Simulation summary

| crystal | space group | case | method | remark | shortest distance from Ge to its first shell of neighbours [Å] | longest distance from Ge to its first shell of neighbours [Å] |
|---|---|---|---|---|---|---|
| Si2GeO6 | C2 | +1.5% biaxial strain in the (001) plane | DFT-PBEsol | doubtful | 1.758 | 1.760 |